Computed values

* the reaction Al(CH3)3Cl* + Rh(PF3)2* → Rh(CH3)(PF3)2* + Al(CH3)2Cl* on Rh(100): optB88-vdW//rev-vdW-DF2 (remark: this method puts whole depositions too far uphill; a ligand is bound by another atom than usual; a bond is so stretched that an adsorbate may be little more than its pieces) ΔE of reaction with adsorbates at infinite separation -1.18 eV
* bare RuO2(110), ordered monolayer of the carboxylic acid C19H38O2 (R-COOH → RCOO* + H*, R = octadecyl, H* on a surface anion), 3.4 molecules per nm², 2 per cell: r2SCAN+rVV10 on rev-vdW-DF2 geometries (remark: not checked against measurements; r2SCAN+rVV10's magnetism here may be an artefact) WF of the uncoated surface 5.62 eV
* amorphous In2O3, In atom (bonded to 5 O; to 6 O without the defect; 2.20 Å from the defect) at an O vacancy (charge +2; the missing O was bonded to 3 In; nearest metals In at 2.1 Å, In at 2.2 Å, In at 2.4 Å, In at 2.8 Å and In at 3.3 Å): DFT (r2SCAN) (remark: not checked against measurements; a learned potential made the glass; without the cell's charged background, about 0.2 eV higher per unit of positive charge; with the core hole its sign may differ) initial-state contribution to the In 1s binding energy shift from the average over In atoms in the defect-free film -0.09 eV, initial-state In 1s core-level binding energy shift relative to the same atom in the defect-free structure 0.48 eV
* hydroxylated anatase TiO2(001) surface (4.7 terminal OH/nm²), N atom (in C8H26N4Zr; bonded to 2 C and Zr; one of 2 alike) of reacted Zr(NMe2)4 (turned into C8H26N4Zr (with H2 from the slab, on O)), adsorption density 0.78 nm⁻²: PBEsol ΔSCF on r2SCAN+rVV10 geometries (remark: not checked against measurements; the real surface's full reconstruction is left out; other products may be lower) nitrogen 1s binding energy minus that of nitrogen bonded to 2 carbon atoms and one zirconium atom in gaseous Zr(NMe2)4 0.27 eV
* polar Pca2₁ phase of Hf0.5Zr0.5O2 with 6.25 cat.% Ba and 12.5 cat.% Nb, zero stress, single Hf13Zr13Nb4Ba2O64 SQS, homogeneous polarization switching via the tetragonal phase: DFT (r2SCAN) (remark: not checked against measurements) polarisation switching barrier 32.7 meV per formula unit, reaction energy of polarization switching, E_final − E_initial, without dopant rearrangement -24.4 meV per formula unit, spontaneous polarization P_s (half the switched charge along c) 48.9 μC/cm2
* W (Pm-3n), rhodium impurity atoms dissolved: RPBE on r2SCAN geometries (remark: the same calculation in r2SCAN missed its lab check) equilibrium E_a for interstitial diffusion, from the ground-state site 6.84 eV
* ordered Mg0.5Zn0.5Se (P-4m2), Sn_Zn defect, ordered phase of the alloy, optimal growth conditions for incorporation, chemical potentials of 0 eV (Sn) and -0.7 eV (Zn) relative to their elemental references: r2SCAN+rVV10 with HSE06 band edges (remark: not checked against measurements) energy of formation for net charge +2 with the electron chemical potential at the VBM -1.56 eV, energy of formation for net charge +1 with the electron chemical potential at the VBM -0.37 eV, energy of formation for net charge 0 with the electron chemical potential at the VBM 1.23 eV, energy of formation for net charge -1 with the electron chemical potential at the VBM 4.54 eV, energy of formation for net charge -2 with the electron chemical potential at the VBM 8.11 eV, formation energy (E_F = E_g/2) 1.10 eV
* a-InGaO (In:Ga = 1:5), O atom (bonded to 3 Ga at 1.82 to 1.96 Å) (the lower in coupling of 2 such), no defects, quench #5: LAK on r2SCAN geometries (remark: such values missed their lab check; a learned potential made the glass) ¹⁷O quadrupolar coupling constant C_Q 3.96 MHz
* Ta single atom + 2 V_Se2 (adjacent columns) in free-standing 1H-MoSe2 monolayer: r2SCAN+rVV10 (remark: not checked against measurements; a trap on the path costs more to leave; leaving the opening costs more) penetration barrier through the sheet from the landing site 0.44 eV
* nitrogen vacancy near the Al2O3/Al0.25Ga0.75N(0001) interface, 0.9 Å into the Al0.25Ga0.75N from interface 2, the N face, (000-1), of Al0.25Ga0.75N against Al2O3, at a site bonded to 1 Al + 3 Ga, Fermi level at the VBM of Al0.25Ga0.75N, against N2 molecules: HISS (remark: one site in one model; not checked against measurements) formation energy, charge state +2 -1.64 eV, formation energy, charge state +1 -0.20 eV, formation energy, charge state 0 3.96 eV, formation energy, charge state -1 8.53 eV
* a-GaZnO (Ga:Zn = 2:1), nearest metal to an H on metal at an O vacancy holding two H (charge +2): LAK ΔSCF on r2SCAN geometries (remark: not checked against measurements; a learned potential made the glass; most sites include a lasting rearrangement of the glass) 1σ spread of the Ga 2p core-level binding-energy shift over 7 sites where that atom is Ga 0.32 eV
* an adlayer of NO on Al-terminated Ni2Al3(10-11), 1.21 nm² cell: RPBE//rev-vdW-DF2 (remark: not checked against measurements) E_ads per adsorbate at 0.8 nm⁻² (average, negative = bound) -3.33 eV, E_ads per adsorbate at 4.1 nm⁻² (average, negative = bound) -3.21 eV, E_ads per adsorbate at 9.1 nm⁻² (average, negative = bound) -2.68 eV
* NH2/NH-terminated β-Si3N4(0001) with 6.0 NH2 nm⁻² and 6.0 NH nm⁻², Ni atom (in C3NiO3; bonded to 3 C, and to N of the surface) of the adsorbed product of the step Ni(CO)4 → Ni(CO)3* + CO, adsorption density 0.67 nm⁻²: r2SCAN+rVV10 (remark: the product may have lower forms) shortest Ni-C bond distance 1.76 Å, largest bond length d(Ni–C) 1.77 Å, interatomic distance of the Ni-N bond (adsorbate to substrate) 2.08 Å, height z (z = 0 at the top heavy atom of the adsorbate-free surface) 1.9 Å
* single quintuple layer of In2SSe2 in the α-In2Se3 type with S-In-Se-In-Se atomic sheets from the bottom, polar form with its fourfold metal at the bottom, uniform polarization reversal at fixed lattice: DFT (r2SCAN) (remark: not checked against measurements) polarization switching barrier starting from the polar form 47.71 meV per 5-atom cell, switching barrier back from the reversed form 41.01 meV per 5-atom cell
* pristine amorphous InGaZnO4, band of the symmetric Zn-C stretch of CH3 bonded to two Zn (one mode per cell) at the reacting site after the step AlMe2* → AlMe* + Me* (earlier: AlMe3 monomer dissociates at its bond to Me), 1.2 nm² per periodic cell: rev-vdW-DF2 (remark: one small patch, and a learned potential made the glass; the product may have lower forms) mean bond length ⟨r⟩ of the stretching bonds 2.073 Å
* short-circuited V/BaTiO3/V heterostructure (tetragonal P4mm film, all layers (001)-oriented), 17 cation planes thick, ending in BaO, bcc V strained to fit the film, started as one domain, polarity named as it started: PBEsol on r2SCAN+rVV10 geometries (remark: not checked against measurements; the electrode is strained by up to 5.9%; the film split into two opposed domains, so its polarization and field are only means; carriers spilled into the film in r2SCAN+rVV10, so barriers and fields reflect a pinned band edge, not the interface; rough, as the potential in the film isn't linear) E_⊥ in the film (normal to the film plane, negative if opposing P) -0.1 MV/cm
* fcc Cu Σ27(115)[1-10] symmetric tilt grain boundary with a solute W atom, most energetically favourable site, 1 impurity atom per 1.00 nm²: DFT (r2SCAN) closest W-Cu separation at the solute atom 2.55 Å, Bader charge of the W solute 0.58 e, Voronoi volume of the W solute 13.0 Å3
* reaction Ni(CH2CHCH2)(Cp)* → Ni(CH2CHCH)(Cp)* + H* on Ni-terminated δ-Ni2Si(100) (axes b < a < c) precovered with 1.9 CH2CHCH2 per nm², slab cell with a surface area of 1.05 nm²: optB88-vdW//rev-vdW-DF2 (remark: the same calculation in rev-vdW-DF2 missed its lab check on clean surfaces' barriers; the layer rearranges into a higher form than its reference, and a lower one may exist) E_a,app (from the gas-phase reactant) -1.20 eV
* reaction of the F⁻ anion with InF2(H2O)–NHIn(OH)2(H2O) (model compound for InN) that cleaves the In–N linkage in water, 3 additional explicit water molecules, 1 M etchant, pathway in which the metal first binds the incoming group: ωB97M-V/SMD//B3LYP-D4 (remark: this method missed its lab check; the metal has fewer neighbors than in many solids, so may react far more easily than its film; the metal may hold too few waters; ωB97M-V's barriers on metals are below measured ones; forms with a further bridge, which can be much lower, were left out) gas-phase electronic energy component of the Gibbs free energy of activation at 25 °C 57.7 kJ/mol, continuum solvation term of the activation Gibbs energy ΔG‡ at 25 °C 18.4 kJ/mol, zero-point energy contribution to the Gibbs free energy of activation at 25 °C -0.8 kJ/mol, thermal enthalpy correction to ΔG‡ (excluding ZPE) at 25 °C -2.0 kJ/mol, −TΔS‡ at 25 °C 3.4 kJ/mol
* RhSi (Pnma), Re_Rh defect: DFT (r2SCAN) (remark: not checked against measurements) solution energy of Re relative to bulk Re and bulk Rh 1.64 eV
* near-interface oxygen vacancy at SiO2/4H-SiC(1-100), at a depth of 0.4 Å in amorphous SiO2 from interface 1, 2-fold coordinated by Si: TASK (remark: one site in one model; a metastable level in HSE06; the same calculation in HSE06 missed its lab check) E_t − E_v (+2/+1), 4H-SiC 0.09 eV
* HF-induced Hf–O bond scission in Hf(OH)3-OSi(OH)3 (a cluster representing hafnium silicate) in water, 3 additional explicit water molecules, 1 M etchant, pathway in which the metal first binds the incoming group: ωB97M-V/SMD//B3LYP-D4 (remark: this method missed its lab check; the change with temperature is unreliable; the metal has fewer neighbors than in many solids, so may react far more easily than its film; the metal may hold too few waters; ωB97M-V's barriers on metals are below measured ones; forms with a further bridge, which can be much lower, were left out) overall free-energy barrier ΔG‡ (80 °C, largest climb from the reactants or any earlier minimum) 58.4 kJ/mol, log10 of the per-bond transition state theory rate in s⁻¹ at 80 °C in 1 M etchant 4.2
* polar orthorhombic (Pca21) Hf0.5Zr0.5O2 with Ba on 3.12% of the cation sites and compensating vacancies on 1.56% of the O sites, (001) film at +1% biaxial strain, one quasi-random Zr16Hf15BaO63 cell, uniform polarization reversal with oxygen crossing the cation planes, through Pbcm: HSE06 on r2SCAN+rVV10 geometries (remark: not checked against measurements) polarisation switching barrier 179.3 meV per formula unit
* unpassivated (110) face of rutile-structured GeO2, ordered monolayer of the amine C12H27N (R-NH2 → RNH2*, R = dodecyl), grafting density 4.2 molecules/nm², 3 per simulation cell: BEEF-vdW on rev-vdW-DF2 geometries (remark: this kind of calculation missed its lab check; sensitive to the slab's thickness; such changes were mostly too negative; not every molecule is bonded to the surface) Φ_coated − Φ_uncoated (step in E_vac at zero band bending) -2.90 eV
* amorphous In-Ga-Zn oxide (In:Ga:Zn = 1:1:2), O atom (neighbours Zn at 1.98 Å (which has 5 O), Zn at 2.03 Å (3 O), Ga at 2.05 Å (5 O), In at 2.09 Å (4 O); 2.38 Å from the defect) at an O vacancy with one H 4.7 Å away (charge 0; as H on metal; the missing O was bonded to 1 In and 2 Zn; the metals nearest to the vacant site are In at 1.6 Å, Zn at 2.2 Å, Zn at 2.4 Å, Zn at 3.1 Å and Ga at 3.4 Å): DFT (r2SCAN) (remark: not checked against measurements; a learned potential made the glass; it may ionize in a larger cell; this form is never the stable one in HSE06) ¹⁷O Fermi contact term -46.1 MHz, smallest-magnitude principal component of the oxygen-17 hyperfine interaction -30.4 MHz, intermediate-magnitude principal component of the oxygen-17 hyperfine interaction -30.6 MHz, principal ¹⁷O HFCC (largest in magnitude) -77.3 MHz
* Al0.25Ga0.75N grown pseudomorphically on GaN(0001), N atom (bonded to 4 Ga at 1.91 to 1.99 Å; 2.3 Å from the defect's centre; 3.6 Å into the GaN from the interface at the N face (000-1) of GaN) at interstitial H (charge -1; 2.3 Å into the GaN from the interface at the N face (000-1) of GaN) in a stack: r2SCAN ΔSCF on HSE06 geometries (remark: atoms' shifts narrowly missed their lab check; one small model of the interface; the alloy is an ordered stand-in) N 1s CLS vs. the same atom with the defect absent -0.59 eV
* Na/F co-doped SrHfO3 perovskite (1 Na replacing Sr and 1 F replacing O per 8 f.u.), most stable of the arrangements considered, mechanically free, symmetry Pm, pseudocubic a, b, c from shortest to longest: PBEsol on r2SCAN+rVV10 geometries (remark: not checked against measurements) mean Born effective charge Z*_aa of Sr 2.47 e, average Born dynamical charge of Sr along b 2.47 e, mean strontium Born dynamical charge along c 2.51 e, mean Born effective charge Z*_aa of Na 1.14 e, average Born dynamical charge of Na along b 1.22 e, mean sodium Born dynamical charge along c 1.22 e
* Pd (Fm-3m), interstitial Br, most stable site, Br next to 6 Pd, Br taken from Br2 gas: DFT (r2SCAN) (remark: not checked against measurements; run without spin, though r2SCAN would give the crystal moments; the small cell strains the interstitial, raising its energy) dissolution energy neglecting zero-point vibrations 3.93 eV, dissolution energy including zero-point vibrational energy 3.97 eV
* N5Ta4 (I4/m), Os_i defect: DFT (r2SCAN) (remark: not checked against measurements) E_sol(Os) vs. bulk Os 4.84 eV
* hexagonal GaN, nearest-neighbor Be_i–Li_Ga pair, net magnetization 1 μB (q = +1), 0 μB (q = 0): DD-r2SCAN (remark: it has rearranged away from the named sites; the same atoms are lower as another defect; such values missed their lab check) effective mode energy in charge state +1, one-dimensional +1/0 configuration coordinate 34 meV, reorganization energy in charge state 0, from the optimized geometry of charge state +1 0.74 eV, Huang–Rhys factor S for relaxation in charge state 0 from the geometry of charge state +1 18, effective mode energy in charge state 0, one-dimensional +1/0 configuration coordinate 37 meV, spectral width of the emission at T = 0 K (e⁻ capture, initial q = +1) 0.44 eV
* carbon substituting for oxygen together with added hydrogen near the amorphous Al2O3/amorphous In3GaZn2O8 interface, 2.3 angstroms inside the In3GaZn2O8 (amorphous) from interface 1: HISS (remark: one site in one model; the glass itself may hold the carrier; the passivant doesn't stay bonded at the defect; includes a wider rearrangement of the stack; an unsure charge correction; its depth differs with its charge; the same calculation in HSE06 missed its lab check) E_t − E_v (+7/+5), a-In3GaZn2O8 2.96 eV
* PH3 on clean monoclinic ZrO2(001), 0.93 intact molecules per nm²: r2SCAN+rVV10 (remark: not checked against measurements; the surface is metastable, as it has a lower form) adsorbate binding energy E_b (more negative = stronger binding) -0.88 eV